First-principles data

formula & space group & system & theory & remark & result \\
\hline
monoclinic Sr$_2$GaV$_2$O$_9$ & P2$_1$/m, #11 & - & r2SCAN+U & - & atomic volume 13.4 A^3/atom \\
hexagonal ZnMoN$_2$ & P6$_3$mc, #186 & $\mathrm{H_{i}}$ center & r2SCAN & may include the filling of a band & binding energy E$_b$ of one inserted H atom -1.54 eV \\